KH (Fm-3m) | PET-OMAD-S (machine-learned potential) | Hill shear modulus: 10.77 GPa | Hill-averaged Young's modulus: 25.75 GPa | elastic constant C11: 30.96 GPa | elastic constant C12: 5.62 GPa | elastic constant C44: 9.67 GPa | Poisson's ratio (Voigt–Reuss–Hill average): 0.195